Computed values

With DFT-r2SCAN, we obtain for SrTiO3 (space group Pm-3m, no. 221) (Pm-3m perovskite, shear plane (110), shear direction [001], all other stresses zero) (remark: in r2SCAN the structure is unstable, or nearly so, even before it's strained) a relative change in shear-plane spacing at 42% shear strain of 9.1 %, a relative change in shear-plane spacing at 45.5% shear strain of 10.7 %, a relative change in shear-plane spacing at 49% shear strain of 12.2 % and a relative change in shear-plane spacing at 52.5% shear strain of 13.6 %.
With RPBE on rescaled PBEsol geometries, we obtain for the H adatom on the (111) surface of Cu (space group Fm-3m, no. 225) (close-packed, square-faceted A steps separated by 12.4 Å terraces on unreconstructed vicinal (557), one H for every 7.6 Å of step) (remark: not checked against measurements) a step binding energy (most stable step site vs. most stable terrace site, positive if the step is favored) of 0.06 eV, a ΔE_step per unit step length (H, terrace → step) of -8 meV/Å, a base-10 logarithm of the occupation of the most favourable step site relative to the most favourable terrace site (dilute Boltzmann approximation, 25 °C) of 1.0, a base-10 logarithm of the occupation of the most favourable step site relative to the most favourable terrace site (dilute Boltzmann approximation, 200 °C) of 0.6 and a base-10 logarithm of the occupation of the most favourable step site relative to the most favourable terrace site (dilute Boltzmann approximation, 400 °C) of 0.5.
Calculations on interstitial H next to interstitial N in wurtzite GaN (space group P63mc) (charge +1, spin 1/2, about C1 symmetry, nucleus: H with 1 N at 1.03 Å, part of the defect, 1.92 Å from the atom with the most spin) with DFT-HSE06 yield a ¹H isotropic hyperfine coupling constant of -14.1 MHz, an electron–nuclear dipolar coupling A_dip of ¹H (A∥ = A_iso + 2A_dip) of 8.59 MHz, a site spin magnetisation (Voronoi-cell integration) of 0.013 electrons, a s contribution to the site's PAW-sphere spin magnetisation of -0.003 electrons and a net p-electron spin within the atom's projector augmented-wave sphere of 0.002 electrons.
Calculations on (Ca, V)-codoped w-AlN with Ca on 33.3% and V on 16.7% of cation sites (fully relaxed Al24Ca16V8N48 supercell, one special quasi-random structure) with DFT-r2SCAN (remark: the same calculation in r2SCAN+rVV10 missed its lab check) yield a piezoelectric coupling coefficient kt^2 of 1.7 %.
With DFT-r2SCAN, we obtain for an O atom (neighbours Zn at 1.89 Å (which has 4 O), Zn at 1.90 Å (4 O), Zn at 1.99 Å (4 O), Zn at 2.10 Å (5 O)) in a-InGaZnO4 obtained at a quenching rate of 270 K ps⁻¹ (pristine, quenched model 6) (remark: not checked against measurements; a learned potential made the glass) an O 1s XPS binding energy shift (initial-state approximation) referenced to the mean of all O sites in the defect-free film of -0.14 eV.
Calculations on the Co vacancy on Si-terminated fluorite CoSi2(111) (lowest-energy termination, no surface reconstruction) with RPBE (remark: not checked against measurements; this ideal face wouldn't be stable in equilibrium) yield an effective formation energy E_f,eff at T = 300 °C, referenced to the stoichiometric bulk of 0.13 eV.
Calculations on a free-standing (111) slab of monoclinic (P21/c) HfO2 with 5 cation layers (each surface carrying 1 added NH3 per 49 Å²) with r²SCAN+rVV10 (remark: not checked against measurements) yield a mean metal–ligand bond distance ⟨d⟩ in metal layer 1 numbered from the surface and averaged over the two faces of 2.116 angstrom, a mean metal–ligand bond distance ⟨d⟩ in metal layer 2 numbered from the surface and averaged over the two faces of 2.121 angstrom and a mean metal–ligand bond distance ⟨d⟩ in metal layer 3 numbered from the surface and averaged over the two faces of 2.123 angstrom.
With rev-vdW-DF2, we obtain for the CNH2–TiSi2(131) adsorption system (Strukturbericht C54 substrate, Si/Ti termination, Miller indices in the a < b < c setting) a net adsorbate charge (Bader partitioning of the electron density) of -1.36 e, a ΔWF on adsorption, 1.11 nm² per adsorbate of -0.52 eV and a harmonic ν_max of the adsorbate of 3409 1/cm.